DFT results

## Y12O12(CN2)4TeSe [P-3m1]
DFT (r2SCAN) results
B$_{0}$: 123 GPa

## NaTa12Nb4W5Te2 [P4/mmm]
DFT (r2SCAN) results
B$_{0}$: 144 GPa

## YThSi$_{2}$ [Pmma, No. 51]
DFT (r2SCAN) results
B$_{0}$: 97 GPa

## Ra$_{2}$PO$_{2}$N$_{2}$H [P2$_{1}$2$_{1}$2$_{1}$, No. 19]
r2SCAN+D4 results
B$_{0}$: 69 GPa